Computed values

Within PBEsol, the band of the antisymmetric C-H stretch of CH3 bonded to C (2 modes per cell) at the reacting site after the step O-H* + (O)2Hf(NEtMe)2* → (O)3Hf(NEtMe)* + HNEtMe (earlier: Hf(NEtMe)4 binds at O-H and loses NEtMe as HNEtMe, then the grafted group loses NEtMe as HNEtMe to another O-H) on amorphous SiO2 with 4.1 OH per nm² (1.5 nm² cell) (remark: not checked against measurements; one small patch, and a learned potential made the glass; the product may have lower forms) is found to have a surface-normal component of the infrared intensity per cell of 13 km/mol. Within rev-vdW-DF2, the band of the antisymmetric deformation of CH3 bonded to N (4 modes per cell) at the reacting site after the step Si-H* + Mo(NtBu)2(NMe2)2 → Si-Mo(NtBu)2(NMe2)* + HNMe2 on Si(100)-(2×1), with one H on each dimer atom (1.2 nm² cell) (remark: not checked against measurements; the product may have lower forms) is found to have a surface-normal component of the infrared intensity per cell of 2.2 km/mol.